Computed values

| Compound | Symmetry | Functional | me* (∥ ab) [m0] | Conduction-band effective mass along c [m0] |
|---|---|---|---|---|
| Bi2 Rb4 Zn1 | R-3m | r²SCAN+rVV10 | 0.24 | 0.20 |
| Cl6 Hf1 Hg1 | R-3 | r²SCAN+rVV10 | 0.85 | 0.74 |
| As1 Ga2 Se4 | P4/nnc | r²SCAN+rVV10 | 0.46 | 0.38 |
| zinc hexafluorostannate (ZnSnF6) | P-31c | r2SCAN | 0.54 | 0.50 |